Computed values

Q: What does r2SCAN+rVV10 give for GeSc₂Te₄ in R3m (remark: without LO-TO splitting)?
A: The maximum zone-center phonon frequency (no LO-TO splitting) is 251 cm⁻¹.

Task: estimate the r2SCAN+D3(BJ)-ATM result for BeO2 in Pa-3 (+2% biaxial strain in the (001) plane, other dimensions held) (remark: without LO-TO splitting).
Answer: maximum zone-center phonon frequency (no LO-TO splitting) 945 cm⁻¹

Task: estimate the r2SCAN+SOC result for Sr₂SnAgN in P4/mmm.
Answer: volume per atom 24.8 Å³/atom

Task: estimate the B3PW91 result for LaTaN₂O in Fmm2.
Answer: calculated band gap 2.20 eV
In the lab, LaTaN2O (phase not stated) shows an optical gap of 2.0 eV (powder, diffuse reflectance onset).